First-principles data

compound	space group	functional	result
calcium tetraborate	C2, No. 5	r²SCAN	magnetic moment per atom 0.00 Bohr magnetons per atom
caesium arsenide	P63/mmc, No. 194	HSE06	calculated band gap 0.38 eV
TaMnCo2B6	Amm2	r²SCAN	max. atomic moment 2.99 Bohr magnetons; magnetic polarization J 0.00 T; spin polarization ratio at the Fermi energy (absolute value) 0.0 %; min(E_non-FM) − E_FM -42 meV per magnetic atom
AlPdReTi	F-43m, No. 216	r²SCAN	density 10.47 g cm⁻³; cohesive energy (E_coh) 5.53 eV/atom; density of states at the Fermi energy 0.133 per eV per atom